{"compound": "Sc3CoIn2", "space_group": "P4/mmm, tetragonal", "method": "HSE06", "lowest Γ-point phonon frequency excluding acoustic modes (imaginary reported as negative) [cm-1]": 79.70}